First-principles data

HSE12 gives a sheet of AuCoF6 (P-1) (2 layers) an electron affinity χ of 6.94 eV.
r²SCAN gives cubic CoMn2Sn(110) (F-43m) (film 4.2 angstroms in thickness) (remark: doubtful: it includes the strain energy of another functional's geometry) a γ_surf of 0.82 J/m^2.
r²SCAN+rVV10 predicts that monoclinic SSe4Te3Ti2Zr2 (Pm) (remark: doubtful: it includes the strain energy of another functional's geometry) has a ΔE_mix vs. P2/m ZrTiSe2S2 and P2/m ZrTiTe2Se2 of 11.29 meV/atom.
MACE-MPA-0 (machine-learned potential) gives orthorhombic As3Ni4PYb2 (Amm2) an enthalpy of formation of -0.82 eV/atom.
HSE predicts that Te-site I (I_Te) in monoclinic Cu2GeHgSe2Te2 (C2) (on 1 of 8 sublattice sites) has a density of electronic states g(E) within roughly 0.4 eV on either side of the Fermi level of 0.103 states/eV per atom.
GGA-PBEsol predicts that Al-site Ga (Ga_Al) (site 4 of 4) in rhombohedral Ag3Al4 (R3m) (on 1 of 16 sublattice sites) (remark: doubtful) has a density of electronic states g(E) within roughly 0.4 eV on either side of the Fermi level of 0.287 states/eV per atom.
HSE gives LaIrPdGa2 (P4/nmm) a calculated band gap of 0.00 eV.
r²SCAN gives tetragonal InN3Sc2 (I4/mmm) a m_e* of 0.34 m_0.
HSE predicts that monoclinic Y3Zn11 (C2/m) has a density of electronic states g(E) within roughly 0.4 eV on either side of the Fermi level of 0.358 states/eV per atom.
HSE gives trigonal Fe5Si (P-3m1) a total magnetic moment per atom of 2.24 μB/atom.
r²SCAN+SOC gives La5Ga4Al (P4/mmm) (remark: doubtful: it includes the strain energy of another functional's geometry) an enthalpy of formation of -0.58 eV/atom.
MS1 gives CaRhFeP2 (F222) a volume per atom of 14.9 Å3/atom.
HSE gives rhombohedral AlAs4Ga4Sb(11-20) (R3m) (film 8.1 angstroms in thickness) an average nearest-neighbor distance of 2.461 Å, a z_max − z_min of the slab's atomic positions of 7.254 Å and a closest atom–atom distance of 2.426 Å.
PET-MAD-S 1.6 (machine-learned potential) predicts that Lu3ScNb4Si4 (I4mm) has an enthalpy of formation of -0.69 eV/atom.
r²SCAN gives As-site Se (Se_As) in cubic AsCu3S4 (P-43m) (on 1 of 4 sublattice sites) a lattice parameter a of 5.277 Å, a ⟨d_NN⟩ (dopant site, 4-fold coordination) of 2.458 Å and a relative change in volume per atom of 0.991 %.
GGA-PBEsol predicts that hexagonal CuGaU(10-10) (P6_3/mmc) (film 4.0 angstroms in thickness) has an electron work function of 4.61 eV.